Calculated properties

At the transition-state theory on PBEsol level, a single P adatom on Mo(100) (remark: the same calculation in r2SCAN+rVV10 missed its lab check on barriers) shows a rate per path of hopping in the easiest direction (25 °C) of 1.6e-16 s⁻¹, a rate per path of hopping in the easiest direction (100 °C) of 9.1e-11 s⁻¹, a rate per path of hopping in the easiest direction (250 °C) of 0.00034 s⁻¹ and a rate per path of hopping in the easiest direction (400 °C) of 1.5 s⁻¹.